{"formula": "a-As₁₉S₈₁", "xc": "r²SCAN+D3", "remark": "a learned potential made the glass", "formation energy per atom (ΔE_f) [eV/atom]": 0.0195}
{"formula": "amorphous La47Si47Ta6 oxide", "xc": "r²SCAN", "remark": "a learned potential made the glass", "formation energy per atom (ΔE_f) [eV/atom]": -3.332}
{"formula": "amorphous As15Ga6Se68.7Te10.3", "xc": "r²SCAN+D3", "remark": "a learned potential made the glass", "formation energy per atom (ΔE_f) [eV/atom]": -0.0498}
{"formula": "a-Si₀.₉₄Ti₀.₀₆OxNy (N/(N+O) = 0.09)", "xc": "r²SCAN", "remark": "a learned potential made the glass", "formation energy per atom (ΔE_f) [eV/atom]": -2.711}
{"formula": "amorphous Si86Ti9Sc5 oxide", "xc": "r²SCAN", "remark": "a learned potential made the glass", "formation energy per atom (ΔE_f) [eV/atom]": -2.975}
{"formula": "amorphous Si13Sb11Ge5Te71", "xc": "r²SCAN+D3", "remark": "a learned potential made the glass", "formation energy per atom (ΔE_f) [eV/atom]": 0.0279}
{"formula": "a-As₂₂Ge₁₂Te₆₆", "xc": "r²SCAN+D3", "remark": "a learned potential made the glass", "formation energy per atom (ΔE_f) [eV/atom]": 0.0880}
{"formula": "a-Ge₂₇Sb₂₂Se₅₁", "xc": "r²SCAN+D3", "remark": "a learned potential made the glass", "formation energy per atom (ΔE_f) [eV/atom]": -0.123}
{"formula": "amorphous Si69Ta31 oxynitride with 14% N", "xc": "r²SCAN", "remark": "a learned potential made the glass", "formation energy per atom (ΔE_f) [eV/atom]": -2.593}
{"formula": "amorphous Si79Mg21 oxide", "xc": "r²SCAN", "remark": "a learned potential made the glass", "formation energy per atom (ΔE_f) [eV/atom]": -2.892}
{"formula": "a-As₂₇S₅₆.₉Se₁₆.₁", "xc": "r²SCAN+D3", "remark": "a learned potential made the glass", "formation energy per atom (ΔE_f) [eV/atom]": -0.00852}
{"formula": "a-Ge₂₄S₆₃Si₁₃", "xc": "r²SCAN+D3", "remark": "a learned potential made the glass", "formation energy per atom (ΔE_f) [eV/atom]": -0.410}